ordered Zr$_{0.5}$Ti$_{0.5}$N in P4mm, tetragonal, C dopant on a N site (site 3 of 6), 1 in 24 by DFT-r2SCAN -> substitution energy 1.7 eV
Ni$_2$LaBaAs$_2$ in P-3m1, trigonal, Sn dopant on an As site, 1 in 8 by DFT-HSE06 (remark: doubtful: it includes the strain energy of another functional's geometry) -> substitution energy 1.8 eV
Mg2TiO4 in Pbam, V substituting for Ti, 1 in 4 by DFT-r2SCAN -> substitution energy 2.2 eV
Zn$_2$Cu$_9$Ge in P4/mmm, tetragonal, Cd dopant on a Zn site, 1 in 8 by r2SCAN+D3(BJ)-ATM -> substitution energy 0.7 eV